Simulation summary

[rev-vdW-DF2] reaction Ir(CH2CHCH2)(CO)3* + O* → Ir(CH2CCH2)(CO)3* + OH* on the Ir(111) surface (remark: the barrier may be far too high, as the path may not begin at the reactant's lowest pose): length of the breaking C-H bond in the transition state = 1.34 Å, d_TS(H-O), forming bond = 1.31 Å, imaginary frequency of the transition state (magnitude, rigid slab) = 1428 cm-1, Bader charge on the adsorbate in the transition state (net) = -0.92 e, ΔE_ZPE‡ for the forward reaction = -0.18 eV
[rev-vdW-DF2] reaction Ru(tmm)(CO)3* + O* → Ru(CH2C(CH)CH2)(CO)3* + OH* on Ru(0001) precovered with 5.0 O per nm², 1.59 nm² cell, tmm: trimethylenemethane: length of the breaking C-H bond in the transition state = 1.53 Å, d_TS(H-O), forming bond = 1.24 Å, imaginary frequency of the transition state (magnitude, rigid slab) = 1471 cm-1, Bader charge on the adsorbate in the transition state (net) = -1.39 e, ΔE_ZPE‡ for the forward reaction = -0.11 eV